acetylacetonate release SiCl₃OC(CH₃)(CHC(CH₃)(O))* → acac* + SiCl₃* on mixed Co/Si-terminated CoSi₂(110), acac: acetylacetonate by harmonic transition-state theory on rev-vdW-DF2 (remark: this method missed its lab check on barriers; a lower, chelated state may have been missed; only an estimate, as no saddle converged) -> log10 of the rate constant of the forward reaction in s⁻¹ at 200 °C 6.9, log10 of the rate constant of the forward reaction in s⁻¹ at 300 °C 7.8, log10 of the rate constant of the forward reaction in s⁻¹ at 400 °C 8.5
cation-substituted wurtzite AlN with 25 Mg and 25 Hf atoms per 100 cation sites and the dopants filling whole columns normal to the basal plane, stress-free, Al24Mg12Hf12N48 cell, uniform polarization reversal through the layered hexagonal structure by r2SCAN+rVV10 -> average anion displacement during polarization switching, measured against the cations 0.926 angstrom, anion effective charge Z_eff averaged over its displacement -2.96 e